{"formula": "NaInSe2", "sg": "No. 166", "case": "point defect As_{Se}, 1 in 14", "xc": "PBE+D3", "computed largest eigenvalue gap in the neighborhood of the Fermi level [eV]": 0.856, "computed gap between the highest occupied and lowest unoccupied levels [eV]": 0.000}
{"formula": "TiMoGe2Si2", "sg": "No. 5", "case": "(100) facet, 8.4 Å film", "xc": "DFT (r2SCAN)", "electronic density of states near the Fermi level (within about 0.2 eV) [states/eV per atom]": 0.505}